Simulation summary

Within r2SCAN+rVV10 with HSE06 band edges, the tellurium vacancy (VTe) in monoclinic Mg<sub>3</sub>TeSe<sub>2</sub> (space group Cc, no. 9) (in the growth limit that most favours this defect) (remark: further charges may be stable) is found to have an E<sub>f</sub>(q = +2, E<sub>F</sub> = E<sub>VBM</sub>) of -1.54 eV, an E<sub>f</sub>(q = +1, E<sub>F</sub> = E<sub>VBM</sub>) of 0.24 eV, an E<sub>f</sub>(q = 0, E<sub>F</sub> = E<sub>VBM</sub>) of 1.91 eV, an E<sub>f</sub>(q = -1, E<sub>F</sub> = E<sub>VBM</sub>) of 5.01 eV and an E<sub>f</sub>(q = -2, E<sub>F</sub> = E<sub>VBM</sub>) of 8.75 eV. Within r2SCAN with HSE06 band edges, a zirconium substitutional on yttrium (ZrY) in triclinic SrY<sub>2</sub>Si<sub>3</sub>O<sub>10</sub> (space group P-1, no. 2) (2i site, fractional coordinates 0.34, 0.24, 0.69, growth regime where this defect forms most readily) is found to have an E<sub>f</sub>(q = +1, E<sub>F</sub> = E<sub>VBM</sub>) of -3.93 eV, an E<sub>f</sub>(q = 0, E<sub>F</sub> = E<sub>VBM</sub>) of 1.55 eV, an E<sub>f</sub>(q = -1, E<sub>F</sub> = E<sub>VBM</sub>) of 7.80 eV, an E<sub>f</sub>(q = -2, E<sub>F</sub> = E<sub>VBM</sub>) of 14.16 eV and an E<sub>f</sub>(q = -3, E<sub>F</sub> = E<sub>VBM</sub>) of 21.14 eV. Within r2SCAN with HSE06 band edges, a carbon substitutional on oxygen (CO) in rhombohedral Ca<sub>3</sub>WO<sub>6</sub> (space group R-3, no. 148) (18f site at (0.03, 0.19, 0.4), most favorable growth conditions for the defect) (remark: further charges may be stable) is found to have an E<sub>f</sub>(q = -2, E<sub>F</sub> = E<sub>VBM</sub>) of 11.57 eV. Interstitial Th in ThOSe (space group P4/nmm) (in the growth that favours it most) was studied in r2SCAN with HSE06 band edges (remark: further charges may be stable), where its E<sub>f</sub>(q = +4, E<sub>F</sub> = E<sub>VBM</sub>) equals 2.29 eV, its E<sub>f</sub>(q = +3, E<sub>F</sub> = E<sub>VBM</sub>) equals 3.46 eV and its E<sub>f</sub>(q = +2, E<sub>F</sub> = E<sub>VBM</sub>) equals 4.90 eV. Within r2SCAN with HSE06 band edges, a chlorine substitutional on selenium (ClSe) in tetragonal PdSe (space group P4<sub>2</sub>/mbc, no. 135) (8g position, fractional coordinates 0.4, 0.9, 0.25, growth environment where the defect forms most readily) (remark: further charges may be stable) is found to have an E<sub>f</sub>(q = +1, E<sub>F</sub> = E<sub>VBM</sub>) of -0.10 eV and an E<sub>f</sub>(q = 0, E<sub>F</sub> = E<sub>VBM</sub>) of 0.81 eV. Within r2SCAN with HSE06 band edges, an aluminum substitutional on silicon (AlSi) in monoclinic Cu<sub>2</sub>CdSiTeSe<sub>3</sub> (space group Cm, no. 8) (in the growth limit that most favours this defect) is found to have an E<sub>f</sub>(q = 0, E<sub>F</sub> = E<sub>VBM</sub>) of 0.86 eV and an E<sub>f</sub>(q = -1, E<sub>F</sub> = E<sub>VBM</sub>) of 0.97 eV. Within r2SCAN with HSE06 band edges, a calcium-on-nickel antisite defect (CaNi) in rhombohedral Ca<sub>4</sub>NiO<sub>6</sub> (space group R-3c, no. 167) (in equilibrium with the competing phases the host would decompose into) (remark: further charges may be stable) is found to have an E<sub>f</sub>(q = 0, E<sub>F</sub> = E<sub>VBM</sub>) of 5.80 eV, an E<sub>f</sub>(q = -1, E<sub>F</sub> = E<sub>VBM</sub>) of 6.24 eV and an E<sub>f</sub>(q = -2, E<sub>F</sub> = E<sub>VBM</sub>) of 7.49 eV. Within r2SCAN with HSE06 band edges, a nitrogen substitutional on oxygen (NO) in trigonal AlSnSbO<sub>6</sub> (space group P-31c, no. 163) (in the growth limit that most favours this defect) (remark: further charges may be stable) is found to have an E<sub>f</sub>(q = +3, E<sub>F</sub> = E<sub>VBM</sub>) of 0.66 eV, an E<sub>f</sub>(q = +2, E<sub>F</sub> = E<sub>VBM</sub>) of 0.99 eV, an E<sub>f</sub>(q = +1, E<sub>F</sub> = E<sub>VBM</sub>) of 2.22 eV, an E<sub>f</sub>(q = 0, E<sub>F</sub> = E<sub>VBM</sub>) of 3.42 eV and an E<sub>f</sub>(q = -1, E<sub>F</sub> = E<sub>VBM</sub>) of 6.45 eV.